Calculated properties

cubic yttrium sesquioxide (Ia-3), K at the Y position, substitutional site 8a, coordination number 6 with O ligands, mean bond length at the site 2.28 Å | DFT-r2SCAN | distance between K and its nearest neighbor O in the -1 charge state 2.56 angstrom | potassium displacement from the lattice site in the -1 charge state 0.01 angstrom
zincite (zinc monoxide), K at the Zn position | DFT-r2SCAN | distance between K and its nearest neighbor O in the 0 charge state 2.40 angstrom | potassium displacement from the lattice site in the 0 charge state 0.13 angstrom